Calculated properties

crystal & case & method & remark & initial-state O 1s binding-energy shift (relative to its element's mean in the defect-free film) [eV] & initial-state O 1s binding-energy shift (relative to the same atom without the defect) [eV] \\
\hline
non-crystalline In–Ga–Zn oxide with [In]:[Ga]:[Zn] = 4:2:3 & O atom (bonded to 2 In and 2 Zn; 2.75 Å from the defect) at an O vacancy holding one H (charge -1; as H on metal; the missing O was bonded to 2 In and 1 Ga; nearest metals Ga at 1.7 Å, In at 2.1 Å, Zn at 2.7 Å, In at 3.4 Å and Zn at 3.5 Å) & DFT-r2SCAN & not checked against measurements; a learned potential made the glass; it may ionize in a larger cell; metals trap two of the electrons, and in HSE06 such forms are almost never as stable as charge +1; includes a lasting rearrangement of the glass; without the cell's charged background, about 0.2 eV higher per unit of positive charge; with the core hole its sign may differ & 0.20 & 0.26 \\
amorphous In-Zn oxide (In:Zn = 1:3) & O atom (bonded to 1 In and 3 Zn; 2.46 Å from the defect) at an O vacancy holding two H (charge 0; as two H on metals; the missing O was bonded to 3 In and 1 Zn; nearest metals In at 2.1 Å, Zn at 2.1 Å, In at 2.2 Å, In at 2.6 Å and Zn at 2.9 Å) & DFT-r2SCAN & not checked against measurements; a learned potential made the glass; with the core hole its sign may differ & 0.42 & 0.27 \\